[r2SCAN+U] trigonal BaHgNiF6 (P-31c): saturation magnetisation μ_0M_s = 0.15 T
[r2SCAN+rVV10] monoclinic gallaborane (C2/c): electron effective mass me* at 9° to [10−1] = 0.57 mₑ, electron effective mass me* at 13° to [101] = 0.73 mₑ, electron effective mass along the b axis = 1.6 mₑ
[DFT (r2SCAN)] tetragonal SrPdAgGa2 (P4/nmm): second-order elastic constant C11 = 92.2 GPa, second-order elastic constant C12 = 40.3 GPa, second-order elastic constant C13 = 65.9 GPa, second-order elastic constant C33 = 90.1 GPa, second-order elastic constant C44 = 27.1 GPa, second-order elastic constant C66 = 15.4 GPa
[DFT (r2SCAN)] orthorhombic K3PtO2 (Pnnm): net spin moment = 0.00 μ_B/atom
[r2SCAN+rVV10] orthorhombic PbC2O4·2H2O (Pnma): formation energy relative to the convex hull = 55 meV atom⁻¹, crystal binding energy relative to isolated atoms = 4.64 eV atom⁻¹, ρ_calc = 4.06 g/cm³, formation energy E_f calculated with spin–orbit coupling (SOC) = -1.159 eV atom⁻¹
[DFT (r2SCAN)] orthorhombic TiTa4Nb3 (Pmmm) (remark: metallic, and in good metals electrons carry most of the heat): B/G = 3.81, longitudinal speed of sound = 4.41 km s⁻¹, transverse elastic wave velocity vt = 1.94 km s⁻¹, average acoustic velocity = 2.20 km s⁻¹, Debye temp. = 250 K, κL,min = 0.68 W/(m K)
[DFT (r2SCAN)] Ni2GeTe (Pmmn): free-carrier plasma energy without interband screening = 4.98 eV, lowest bare plasma energy over all polarisations = 4.73 eV, lowest volume plasmon energy Ep = 18.45 eV, plasmonic FOM (−Re ε/Im ε) at 633 nm = 0.57, solar absorptance of an opaque sample = 36 %, visible light transmittance of a 10 nm film = 33 %
[DFT (r2SCAN)] Y4Mg5In (C2/m): saturation magnetisation μ_0M_s = 0.010 T, electron spin polarisation at εF = 11 %
[DFT (r2SCAN)] Na3Sc2InSe6 (C2/m): mean atoms-in-molecules (AIM) basin volume for Na = 9.5 Å3, mean atoms-in-molecules (AIM) basin volume for Sc = 10.9 Å3, mean atoms-in-molecules (AIM) basin volume for In = 16.5 Å3, mean atoms-in-molecules (AIM) basin volume for Se = 35.7 Å3
[DFT (r2SCAN)] monoclinic LaPuN2I (P21/m): 5f orbital population per Pu atom (occupied states) = 5.0, occupied Pu 5f band centre relative to the VBM = -1.31 eV, 2p orbital population per N atom (occupied states) = 3.7, occupied N 2p band centre relative to the VBM = -2.39 eV, 5p orbital population per I atom (occupied states) = 5.3, occupied I 5p band centre relative to the VBM = -3.66 eV
[DFT (r2SCAN)] monoclinic Sc4Mo2Si3C3 (C2/c): average net Bader charge per Sc atom = 1.61 e, average net Bader charge per Mo atom = 0.93 e, average net Bader charge per Si atom = -0.96 e, average net Bader charge per C atom = -1.81 e
[r2SCAN+rVV10] monoclinic Ca2YAgTe4 (P2/m): electron band mass = 0.40 mₑ
[r2SCAN+rVV10] tetragonal SrYbI2F2 (P4mm): n-type DOS effective mass = 0.38 mₑ, effective conduction band density of states (300 K) = 5.9e+18 cm⁻³, energy separation between the two lowest conduction bands = 0.27 eV, energy separation ΔE to the next valence band = 0.00 eV
[r2SCAN+rVV10] cubic Cs2SrZnCl6 (Fm-3m): V/N = 29.3 Å3/atom
[DFT (r2SCAN)] Sc2Ni3Ru (P63/mmc): logarithmic volume derivative of the magnetic moment = 14.4, bulk modulus B = 164 GPa
[r2SCAN shifted to the HSE06 gap] orthorhombic La6N3S4Br (Pnma): n∞ = 2.44, high-frequency dielectric constant ε∞ = 5.93, refractive index n (λ = 589 nm) = 2.59, birefringence in the long-wavelength limit = 0.035, refractive-index anisotropy at 589 nm = 0.047, direct absorption onset at α = 1 μm⁻¹ = 2.72 eV